baddeleyite-type HfO$_{2}$, B interstitial (B$_{\mathrm{i}}$), charge -2, spin 1/2, about C1 symmetry, nucleus: Hf with 7 O at 2.12 to 2.34 Å and 1 B at 2.26 Å, 2.26 Å from the atom with the most spin by DFT-HSE06 (remark: hardly checked against measurements for such a metal; this charge is never the stable one; the orbital term is left out, and may be large; the isotropic part lacks core polarization) → isotropic ¹⁷⁷Hf hyperfine coupling a 11.5 MHz, axial ¹⁷⁷Hf hyperfine coupling b (A∥ = a + 2b) 2.62 MHz